Calculated properties

1. amorphous SiO2 bearing 4.1 silicon-bound CH3 groups per square nanometer, C atom (in C4F5; bonded to 3 C) of reacted hexafluorobutadiene (split into C5H3F5 (with CH3 from the slab, with no bond to the surface) and F (on Si)), θ = 0.69 nm⁻²: r2SCAN+rVV10 (remark: one small patch, and a learned potential made the glass; other products may be lower) lower end of the C–C bond-length range 1.31 Å, maximum bond distance r_max(C–C) 1.49 Å, vertical distance above the highest heavy atom of the adsorbate-free surface 0.7 Å
2. am-Al2O3 with a surface OH concentration of 7.2 per nm², C atom (bonded to 3 C) of intact adsorbed benzaldehyde, θ = 0.90 nm⁻²: r2SCAN+rVV10 (remark: one small patch, and a learned potential made the glass; the surface is metastable, as it has a lower form) lower end of the C–C bond-length range 1.40 Å, maximum bond distance r_max(C–C) 1.44 Å, vertical distance above the highest heavy atom of the adsorbate-free surface 0.7 Å